Simulation summary

Calculations on KHgInBr6 [P312] with DFT-PBEsol yield a formation enthalpy of -1.0 eV per atom.

With r2SCAN+D3(BJ), we obtain for BBr<sub>3</sub> (boron tribromide) [P6<sub>3</sub>/m] a computed E<sub>g</sub>^dir of 4.435 eV.

With DFT-HSE06, we obtain for Sr3Ti2ZrO9 [P-3m1] a computed E<sub>g</sub>^dir of 3.990 eV, a hole effective mass m<sub>h</sub>* harmonically averaged over directions of 1.150 mₑ, a G<sub>H</sub> of 111.4 GPa, an isotropic Young's modulus in the Voigt–Reuss–Hill (VRH) scheme of 277.5 GPa, an elastic stiffness constant C<sub>11</sub> of 329.7 GPa and an elastic stiffness constant C<sub>12</sub> of 108.7 GPa.

With SevenNet-0 (machine-learned potential), we obtain for the gadolinium potassium sodium sulfide Gd<sub>3</sub>KNa<sub>2</sub>S<sub>6</sub> [C2/m] a G<sub>H</sub> of 22.92 GPa, an isotropic Young's modulus in the Voigt–Reuss–Hill (VRH) scheme of 58.48 GPa, a Voigt-Reuss-Hill Poisson ratio ν<sub>VRH</sub> of 0.276, a v<sub>L</sub> (polycrystal) of 4.213 km s⁻¹, an isotropic aggregate V<sub>S</sub> of 2.345 km s⁻¹ and an elastic-constant Debye temperature T<sub>D</sub> of 266.4 K.

With DFT-PBEsol, we obtain for the tin mercury sulfide SnHgS<sub>2</sub> [P3m1] (remark: doubtful: it relaxed to a cell whose proportions differ from the given one's by over 8%; without LO-TO splitting) a top zone-centre optical mode of 342 cm-1.

Calculations on Sn<sub>4</sub>Te<sub>3</sub>S<sub>2</sub>Se<sub>3</sub> [Cm] with DFT (LDA) yield a density of states within about 0.4 eV of the Fermi energy of 0.319 states/eV per atom.

With DFT-PBEsol, we obtain for KIBr<sub>2</sub> [P6<sub>3</sub>/mmc] an average volume per atom of 48 A^3/atom.

With DFT-PBEsol, we obtain for NbCu2Zn3 [P4/mmm] a resistivity–mean free path product in the basal plane of 8.335 10⁻¹⁶ Ω m², a ρλ along the c-axis of 11.65 10⁻¹⁶ Ω m², a Voigt-Reuss-Hill Poisson ratio ν<sub>VRH</sub> of 0.314, a v<sub>L</sub> (polycrystal) of 5.159 km s⁻¹, an isotropic aggregate V<sub>S</sub> of 2.686 km s⁻¹ and an elastic-constant Debye temperature T<sub>D</sub> of 377.1 K.